Simulation summary

At the HSE06 hybrid DFT level, a missing oxygen atom with 2 added hydrogen atoms near the interface of HfO2/SiO2 on Si0.75Ge0.25(001) strained to the lattice of Si (distance to interface 1: 0.9 Å, in the a-SiO2 that adjoins the (001)-oriented top surface of Si0.75Ge0.25 there) (remark: one site in one model; not checked against measurements) shows a binding energy (positive if bound) relative to 2 separate atoms of interstitial H 1.2 Å into the amorphous SiO2 (Fermi level at the VBM of Si0.75Ge0.25) of 2.09 eV, a binding energy (positive if bound) relative to 2 separate atoms of interstitial H 1.2 Å into the amorphous SiO2 (Fermi level at mid-gap of Si0.75Ge0.25) of 1.17 eV and a binding energy (positive if bound) relative to 2 separate atoms of interstitial H 1.2 Å into the amorphous SiO2 (Fermi level at the CBM of Si0.75Ge0.25) of 0.26 eV.